Ba4Np3S10 (I4/mmm) was studied in r2SCAN+rVV10, where its electron density of states mass equals 3.8 m_e, its effective density of conduction states at 300 K equals 1.9e+20 per cm³, its distance to the next conduction band of its spin equals 0.00 eV, its hole mass equals 1.9 m_e, its hole density of states mass equals 3.5 m_e and its effective density of valence states at 300 K equals 1.7e+20 per cm³.